Calculations on single-layer MoSe2 stacked on polar single-layer Ga2Se3 with the α-In2Se3 structure ((2×2)/(√3×√3)R30° supercell, polar layer strained to match, polarization pointing away from MoSe2 on its octahedral side) with rev-vdW-DF2 (remark: not checked against measurements) yield a MoSe2 VBM vs. vacuum below the polar layer of -4.506 eV, a CB offset of MoSe2 measured from the polar layer's CB edge of 1.074 eV and an EC of MoSe2 relative to E_vac on the polar-layer side of the stack of -2.974 eV.